| compound | symmetry | case | method | remark | theoretical band gap [eV] |
|---|---|---|---|---|---|
| CdPtPd2 | P4/mmm | - | r2SCAN | - | 0.00 |
| Mg8TiSi3Se16 | Pm | - | HSE06 | - | 2.61 |
| carbon disulfide | Cmce | (001)-plane biaxial strain: -1.6% | CAM-B3LYP | - | 7.09 |
| Mn6SiGeC2 | I-42m | (001)-plane biaxial strain: +1% | HSE06 | doubtful: it relaxed to a cell whose proportions differ from the given one's by over 8% | 0.00 |
| GaMnRh2 | P4/mmm | - | PBEsol | - | 0.00 |
| ScGaV2O8 | P-1 | - | M05-2X | - | 6.80 |
| B19 TiPd | - | - | BLYP | - | 0.00 |
| FeS2I | C2/m | - | HSE06 | - | 0.00 |
| SnPt2SSe5 | P3m1 | - | r2SCAN-L | doubtful | 0.33 |
| Te2O2SeS | Pm | (001)-plane biaxial strain: -2% | HSE06+D3 | - | 2.48 |
| Hf2SnS5Te | P3m1 | (0001)-plane biaxial strain: +1.5% | HSE06+D3(BJ) | - | 0.00 |
| Na2Cd2AsP | P-4m2 | - | HSE06 | - | 0.54 |
| FeMoSe4Cl | P4/nmm | - | HSE06 | - | 0.00 |
| Pb4Cd2Se5Te | P-3m1 | - | WC | - | 0.27 |
| CoCu3 | Pm-3m | spin-parallel state | HSE06 | - | 0.00 |
| C16H10HgN4O2 | P-1 | - | HSE06+D3(BJ) | - | 2.73 |